Computed values

Q: What does r²SCAN give for the Cl-Re pair (Cl_Se–Re_W) in 2H-WSe₂ (P6₃/mmc) (2H polytype, at the measured lattice, charge 0, atom: Se with 1 Re at 2.44 Å and 2 W at 2.52 Å, 2.4 Å from the defect)?
A: The ground-state q_Bader(Se) is -0.50 e and the Se Bader charge variation ΔQ with respect to the perfect lattice is 0.04 e.